First-principles data

ωB97X-D3(BJ) run on gaseous AsH2(NCO), name: (isocyanato)arsine finished: zero-point vibrational energy = 0.805 eV, lowest vibrational frequency in the harmonic approximation = 40 cm^-1, maximum harmonic wavenumber ν̃_max = 2347 cm^-1
ωB97X-D3(BJ) run on gaseous InMe2(OH2), name: aquadimethylindium finished: zero-point vibrational energy = 2.558 eV
ωB97X-D3(BJ) run on gaseous GeOF⁺, singlet, cation of: fluorooxogermanium finished: zero-point vibrational energy = 0.141 eV
ωB97X-D3(BJ) run on gaseous NHEt⁻, singlet, anion of: ethylaminyl radical finished: zero-point vibrational energy = 2.069 eV
ωB97X-D3(BJ) run on gaseous NiBr2⁻, doublet, anion of: nickel dibromide finished: zero-point vibrational energy = 0.041 eV
ωB97X-D3(BJ) run on gaseous Pt(CO)2(CNMe), name: dicarbonyl(methyl isocyanide)platinum finished: zero-point vibrational energy = 1.718 eV
ωB97X-D3(BJ) run on gaseous TeCl(NHMe)⁺, doublet, cation of: chloro(methylamido)tellurium finished: zero-point vibrational energy = 1.494 eV, maximum harmonic wavenumber ν̃_max = 3585 cm^-1
ωB97X-D3(BJ) run on gaseous MoSCl4, name: tetrachlorosulfidomolybdenum finished: zero-point vibrational energy = 0.207 eV, lowest vibrational frequency in the harmonic approximation = 64 cm^-1, maximum harmonic wavenumber ν̃_max = 662 cm^-1
ωB97X-D3(BJ) run on gaseous BMe(NMe2), name: (dimethylamido)(methyl)boron finished: zero-point vibrational energy = 3.343 eV
ωB97X-D3(BJ) run on gaseous SiH3(hmds)⁺, doublet, cation of: (bis(trimethylsilyl)amino)silane finished: zero-point vibrational energy = 6.974 eV
ωB97X-D3(BJ) run on gaseous IrH2F, name: fluorodihydridoiridium finished: zero-point vibrational energy = 0.459 eV
ωB97X-D3(BJ) run on gaseous Sn(CH2tBu)Cl3⁺, doublet, cation of: trichloro(neopentyl)tin (remark: the ion is at best metastable) finished: zero-point vibrational energy = 4.153 eV